First-principles data

Compound  Symmetry  Case  Theory  Result
Ca3MoO6  R-3  -  PET-MAD-S 1.6 (machine-learned potential)  C44 43.72 GPa; Voigt-Reuss-Hill Poisson ratio ν_VRH 0.312; vL (polycrystal) 6.894 km/s; shear sound speed (polycrystalline) 3.600 km/s; Debye temperature from elastic wave velocities 500.2 K
Ti3Cu2  I4/mmm  (110) surface, 6.5 Å film  DFT-r2SCAN  electron work function 4.35 eV